Simulation summary

## α-cristobalite SiO2(101) with 4.9 single silanols per nm², gain peak (mostly the rock of CH3 bonded to N) in the infrared difference spectrum (after less before, reacting groups only, field normal to the surface, 20 cm-1 line width) of the step B-O-H* + Hf(NMe2)4 → B-O-Hf(NMe2)3* + HNMe2 (earlier: BCl3 binds at O-H and loses Cl as HCl, then H2O replaces the grafted group's Cl with OH, releasing HCl (twice)), 1.6 nm² cell
r²SCAN+rVV10 results
remark: such values missed their lab check in r2SCAN+rVV10; the product may have lower forms
harmonic vibrational wavenumber ν̃: 1274 cm-1